First-principles data

Calculations on Sc<sub>2</sub>VCo<sub>3</sub> [R-3m, rhombohedral] with r2SCAN yield a plasma energy of 4.3 eV, a root mean square Fermi speed of 0.38 ×10⁶ m/s, a coupling weighted logarithmic mean phonon energy of 23 meV, a coupling weighted root mean square phonon energy of 26 meV, a lambda times mean square phonon energy of 200 meV² and a phonon energy below which half of lambda lies of 25 meV.
Calculations on Cs<sub>4</sub>Zn<sub>3</sub>F<sub>10</sub> [Cmce, orthorhombic] with r2SCAN yield a rms displacement at 298 K (F, a) of 0.136 Å, a rms displacement at 298 K (F, b) of 0.135 Å and a rms displacement at 298 K (F, c) of 0.150 Å.
With r2SCAN and HSE06, we obtain for Cu<sub>3</sub>Ga<sub>2</sub>(SeO<sub>3</sub>)<sub>6</sub> [P2<sub>1</sub>/c, monoclinic] a static dielectric constant of 8.4.
With r2SCAN, we obtain for Mg2SiO4 [Cmc21] (remark: signs depend on the cell's orientation) a piezoelectric stress coefficient (e15) of 0.57 C/m², a piezoelectric stress coefficient (e24) of 0.52 C/m², a piezoelectric stress coefficient (e31) of 0.61 C/m², a piezoelectric stress coefficient (e32) of 1.78 C/m² and a piezoelectric stress coefficient (e33) of -0.14 C/m².
With r2SCAN, we obtain for NiAs-type CrSb [P6<sub>3</sub>/mmc, hexagonal] a mean on site force constant (Cr) of 132 N/m and a mean on site force constant (Sb) of 125 N/m.
With r2SCAN, we obtain for ZrSe<sub>3</sub> [P2<sub>1</sub>/m, monoclinic] a band edge's slope at 300 K (conduction edge at a fixed lattice) of -0.13 meV/K, a band edge's zero point shift (conduction edge at a fixed lattice) of -45 meV and a band edge's shift at 300 K (conduction edge at a fixed lattice) of -61 meV.
Calculations on Ca<sub>2</sub>N [R-3m, rhombohedral] with r2SCAN+rVV10 (remark: without LO-TO splitting) yield a highest zone-center phonon frequency of 423 cm-1.
With HSE06 with spin–orbit coupling, we obtain for holes in La3YS6 [R-3] a Seebeck coefficient at 300 K (doping 1e+18 per cm³) of 577 μV/K, a Seebeck coefficient at 300 K (doping 1e+19 per cm³) of 382 μV/K, a Seebeck coefficient at 300 K (doping 1e+20 per cm³) of 212 μV/K and a Seebeck coefficient at 300 K (doping 1e+21 per cm³) of 88 μV/K.
With r2SCAN, we obtain for Fe<sub>3</sub>N [C222<sub>1</sub>, orthorhombic] a highest mode slope of 4.7 cm-1/GPa, a highest mode Gruneisen parameter of 1.40, a least Gruneisen parameter of modes from 50 cm-1 of -0.5 and a bulk modulus of 168 GPa. In the lab, Fe3N (ε, P6322) shows a bulk modulus of 172 GPa.
With r2SCAN with spin–orbit coupling, we obtain for free holes in C<sub>4</sub>H<sub>10</sub>CuIN<sub>2</sub> [C2/m, monoclinic] a highest power factor over relaxation time (300 K) of 9.0 ×10¹⁰ W/(m K² s), a highest power factor over relaxation time (600 K) of 9.4 ×10¹⁰ W/(m K² s) and a highest power factor over relaxation time (900 K) of 7.9 ×10¹⁰ W/(m K² s).
Calculations on HfFeIrGa [F-43m] (at 600 K) with r2SCAN yield a median free path (heat carriers) of 17 nm, a median speed (heat carriers) of 2.3 km/s and a median lifetime (heat carriers) of 6.4 ps.
With r2SCAN, we obtain for LuCuS<sub>2</sub> [Pnma, orthorhombic] (at 300 K) a lattice thermal conductivity (a) of 1.8 W/(m K), a lattice thermal conductivity (b) of 2.4 W/(m K) and a lattice thermal conductivity (c) of 1.7 W/(m K).